[hybrid DFT (HSE06)] In3Al5O12 (space group Ia-3d): E_f = -2.5 eV atom⁻¹
[G₀W₀@r2SCAN] α-Fe2O3 (space group R-3c, No. 167), start: r²SCAN: fundamental gap from single-shot GW on top of r²SCAN = 2.30 eV, minimum spin-conserving direct band gap (r2SCAN+G0W0) = 2.31 eV, spin splitting of the conduction band edge (r2SCAN+G0W0) = 0.00 eV, VBM spin splitting from G0W0 with an r2SCAN starting point = 0.00 eV [experimental value: band gap = 2.3 eV]
[DFT (r2SCAN)] Sc4ZnS2 (space group Cmcm, No. 63), face: (0 0 1): area-averaged γ of the equilibrium crystal shape (ECS) = 1.07 J/m², relative area of the most exposed facet family in the Wulff construction = 54 %, flatness of the minimum-surface-energy crystal shape = 1.016, elongation of the Wulff polyhedron = 1.14, degree of sphericity of the equilibrium crystal habit = 0.90, formation energy of a 5 nm nanoparticle = -1.163 eV atom⁻¹
[r2SCAN+D4] AlSb24As7S48 (space group Cm, No. 8): magnetization M = 0.0 μB/atom